First-principles data

Crystal & System & Theory & Remark & Electron affinity E$_{vac}$ − E$_C$ (bulk E$_C$, avg. of both faces) [eV] \\
\hline
a free-standing (010) film of 6 cation layers cut from polar orthorhombic (Pca21) Hf0.5Zr0.5O2 & polar axis c, Hf and Zr in alternate planes, bare & HSE06 on r²SCAN+rVV10 geometries & not checked against measurements; the k-mesh can miss a band edge & 2.76 \\
a free-standing (100) film of 6 cation layers cut from antipolar orthorhombic (Pbca) HfO2 & indexed on a 10.0 × 5.2 × 5.0 Å cell, with 2 NH3 taken up on each face per 26 Å² cell & HSE06 on r²SCAN+rVV10 geometries & not checked against measurements; sensitive to the arrangement of H; the k-mesh can miss a band edge & 0.01 \\
unsupported (100) nanosheet comprising 6 cationic layers of orthorhombic Pca21-ZrO$_2$ & polar axis c, with 1 × (O replaced by 2 F) on each face per 26 Å² cell & HSE06 on r²SCAN+rVV10 geometries & not checked against measurements; the k-mesh can miss a band edge & 3.48 \\